Within HSE06 hybrid DFT, NaLaSe2 (R-3m, No. 166) is found to have a calculated bandgap of 2.8 eV. CsK2TlI4 (P2/m) was studied in r²SCAN+rVV10, where its Cs 5p orbital occupancy per atom equals 6.0, its normalized first moment of the occupied Cs 5p projected density of states about the VBM equals -7.10 eV, its K 3p orbital occupancy per atom equals 6.0, its normalized first moment of the occupied K 3p projected density of states about the VBM equals -12.60 eV, its Tl 6s orbital occupancy per atom equals 2.0 and its normalized first moment of the occupied Tl 6s projected density of states about the VBM equals -3.72 eV. RuRh5Al6 (Immm, No. 71) was studied in r2SCAN meta-GGA, where its average QTAIM atomic volume of Ru equals 22.3 Å³, its average QTAIM atomic volume of Rh equals 21.2 Å³ and its average QTAIM atomic volume of Al equals 4.9 Å³. Ag2InAlO4 (P-3m1, No. 164) was studied in r2SCAN meta-GGA, where its DOS effective mass md* of the conduction band equals 0.40 mₑ, its effective DOS Nc (T = 300 K) equals 6.3e+18 cm^-3, its ΔE to next CB equals 1.86 eV, its hole effective mass equals 2.0 mₑ, its effective hole mass for density of states calculations equals 14 mₑ and its Nv at 300 K equals 1.2e+21 cm^-3.